formula	method	Hf–F distance in the transition state, breaking bond [angstrom]	magnitude of the imaginary vibrational wavenumber at the saddle point, slab kept rigid [cm⁻¹]	total net Bader charge of the adsorbed species in the TS geometry [e]	zero-point energy contribution to the forward activation barrier [eV]
decomposition of chemisorbed or physisorbed HfF₂ to surface-bound HfF and F on Hf/N-terminated HfN(100)	rev-vdW-DF2	3.51	82	-0.78	-0.02